hurlbutite (CaBe2P2O8) was studied in r2SCAN meta-GGA, where its mh* at 16° from [10−1] equals 7.4 m_e, its effective mass of holes in the b direction equals 13 m_e and its mh* at 20° from [101] equals 17 m_e.
Within r2SCAN meta-GGA, tetragonal UBa2O2N2 in I4/mmm is found to have a hole effective mass mh* in the (001) plane of 0.33 m_e.
Within r²SCAN+U+rVV10, triclinic titanium tribromide in P-1 is found to have a mh* at 7° from [1−11] of 5.7 m_e, a hole effective mass at 19 degrees from the direction perpendicular to the bc plane of 10 m_e and a mh* at 18° from [011] of 25 m_e.
monoclinic Mg5AgO6 in C2/m was studied in r2SCAN meta-GGA, where its effective mass of holes in the b direction equals 5.9 m_e, its hole effective mass at 6° from the c axis equals 8.0 m_e and its hole effective mass at 6 degrees from the direction perpendicular to the bc plane equals 9.5 m_e.
Within r²SCAN+U, triplite-type Co2PO4F is found to have an effective mass of holes at 12° to the a-axis of 6.7 m_e, an effective mass of holes in the b direction of 8.8 m_e and a hole effective mass at 12 degrees from the direction perpendicular to the ab plane of 12 m_e.
Within r2SCAN meta-GGA, rhombohedral InAl3B4O12 in R32 is found to have a hole effective mass mh* in the (001) plane of 7.2 m_e.
Within r²SCAN+rVV10, Ba2Ca2As2O in I4/mmm is found to have a hole effective mass mh* in the (001) plane of 0.24 m_e and an effective hole mass along the crystallographic c axis of 1.9 m_e.
Within r²SCAN+rVV10, triclinic C7H10N2O2 in P-1 is found to have an effective hole mass along the crystallographic c axis of 4.1 m_e, a hole effective mass at 22 degrees from the direction perpendicular to the bc plane of 9.9 m_e and a mh* at 12° from [1−10] of 12 m_e.
monoclinic UCdPb2O6 in P21/c was studied in r2SCAN meta-GGA, where its hole effective mass at 10 degrees from the direction perpendicular to the bc plane equals 1.3 m_e, its hole effective mass at 10° from the c axis equals 1.4 m_e and its effective mass of holes in the b direction equals 1.8 m_e.
Within r²SCAN+rVV10, C5H8ClN5O6 in P-1 is found to have a hole effective mass at 11° from the c axis of 3.5 m_e and a hole effective mass at 11 degrees from the direction perpendicular to the bc plane of 4.9 m_e.
orthorhombic GaCu2LaCa2O7 in Ima2 was studied in r2SCAN meta-GGA, where its effective mass of holes in the b direction equals 0.36 m_e and its effective hole mass along the crystallographic c axis equals 0.63 m_e.
orthorhombic SiNCl in Pca21 was studied in r²SCAN+rVV10, where its effective mass of holes in the b direction equals 3.0 m_e, its hole effective mass along [100] equals 3.7 m_e and its effective hole mass along the crystallographic c axis equals 6.0 m_e.